Simulation summary

compound & symmetry & method & bulk modulus K [GPa] & experiment \\
\hline
CoNiAu₂Sn₈ & I4/mmm, No. 139 & PBEsol & 85 & - \\
Al₂InSe₂S₂ & Cm, No. 8 & PET-OMat-S (machine-learned potential) & 46 & - \\
TiGeSi₂O₈ & Immm, No. 71 & rigid-ion Morse (force field) & 280 & - \\
TaRhPt & Imm2, No. 44 & PBEsol & 274 & - \\
TaPtSi & Pnma, No. 62 & PET-OMAD-S (machine-learned potential) & 214 & - \\
NaCaAsO4 & I-4 & SevenNet-l3i5 (machine-learned potential) & 35 & - \\
W₃Rh & Pm-3n, No. 223 & PBEsol & 316 & - \\
ordered Cs₀.₅K₀.₅CdAs & P4mm, No. 99 & PBEsol & 22 & - \\
TaRu3Co2 & P-6m2 & PBEsol & 274 & - \\
MoNi₃Al₂ & P4/mmm, No. 123 & PBEsol & 200 & - \\
In₄P₂BiSb & P-4m2, No. 115 & PBEsol & 50 & - \\
YPt₄In & F-43m, No. 216 & HSE06 & 179 & - \\
Sc₃Pd₂Mg & P4/mmm, No. 123 & PET-OMat-S (machine-learned potential) & 75 & - \\
TiTaSb & I4/mmm & PBEsol & 139 & - \\
GeO₂ (germania) & Pa-3, No. 205 & PBEsol & 257 & GeO2 (rutile type, P42/mnm): bulk modulus = 265 GPa (K' fixed at 4, high-pressure X-ray diffraction) \\
InScAl₃Sb₅ & Imm2, No. 44 & PET-OMat-S (machine-learned potential) & 44 & - \\
ordered Cd₀.₅Zn₀.₅Al₁.₅In₀.₅O₄ & Cm, No. 8 & PBEsol & 173 & - \\
K₂ZnGeO₄ & I-4, No. 82 & SevenNet-l3i5 (machine-learned potential) & 57 & - \\
InZnRhO₄ & Imma, No. 74 & PBEsol & 165 & - \\
HfZnGa₂ & P4/mmm, No. 123 & HSE06 & 110 & - \\
LaY₂Cu & P4mm, No. 99 & HSE06 & 43 & - \\
Hf₃MoIr₂ & Cmmm, No. 65 & PET-MAD-S 1.6 (machine-learned potential) & 181 & - \\
Au5Cd & P-62m & PBEsol & 156 & - \\
In5Ga3Sb8 & I-4m2 & PET-OMat-S (machine-learned potential) & 38 & - \\
LaIrAl₆ & P4/mmm, No. 123 & PET-OMAD-S (machine-learned potential) & 85 & - \\
Hf₂Ti₂Ru & R-3m, No. 166 & HISS & 157 & - \\
Pt3Au2 & R-3m & PBEsol & 239 & - \\
PbMgC₂O₆ & R-3, No. 148 & PET-OMat-S (machine-learned potential) & 81 & - \\
In₂GaAl₃P₆ & P31m, No. 157 & PBEsol & 79 & - \\
Tl2Ga2AlSb5 & R3m & PET-OMAD-S (machine-learned potential) & 43 & - \\
Sr₂Ge₃Al₅ & P-4m2, No. 115 & PET-MAD-S 1.6 (machine-learned potential) & 57 & - \\
Sr₅EuMg₂Ag₄ & I4/mmm, No. 139 & SevenNet-l3i5 (machine-learned potential) & 24 & - \\